DFT results

the reaction MoH2(EtCp)2* → MoH2(cyclo[C(CHCH3)CHCHCHCH])(EtCp)* + H* on Mo(110) precovered with 9.1 O per nm² (lateral cell area: 1.75 nm²) was studied in harmonic transition-state theory on RPBE//rev-vdW-DF2 (remark: may be too fast, as any rise to the separated fragments isn't counted), where its log10 of the reactive sticking coefficient at 300 °C, neglecting site blocking by the layer equals -6.1.

BH3* → BH2* + H*, Ru(0001), 3.1 Me-amd nm⁻² precoverage (1.59 nm² cell, Me-amd: N,N'-dimethylacetamidinate) was studied in harmonic transition-state theory on r2SCAN+rVV10//rev-vdW-DF2 (remark: the same calculation in rev-vdW-DF2 missed its lab check on clean surfaces' barriers; any barrier to entering the layer is left out), where its log10 of the reactive sticking coefficient at 300 °C, neglecting site blocking by the layer equals 0.0.